Q: What does r²SCAN give for MgZnO2 (space group C2/m)?
A: The mean lattice thermal conductivity at 300 K is 9.862 W/(m K) and the mean lattice thermal conductivity at 300 K with a single isotope of each element is 10.03 W/(m K).